Calculated properties

Formula  Space group  Case  Functional  Remark  Result
4H-silicon carbide  -  Pt_Si, lattice site of multiplicity 2 and Wyckoff letter b, bonded to 4 C, bond lengths averaging 1.89 Å  DFT (r2SCAN)  -  distance from the Pt atom to its nearest neighbour, C (charge -2) 2.10 Å; displacement of the Pt atom from the lattice site (charge -2) 0.03 Å
C  Fd-3m  interstitial Pt  DFT (r2SCAN)  this charge state isn't settled  distance from the Pt atom to its nearest neighbour, C (charge -2) 1.84 Å